Calculated properties

As2I4·H2O (P1) was studied in r2SCAN+D4, where its net moment equals 0.00 μB per atom.
Within r²SCAN, Na2Li2Si3O8 (I-4) is found to have a density of 2.61 g/cm³, an energy above competing phases of 101 meV/atom and a cohesive energy of 5.43 eV/atom.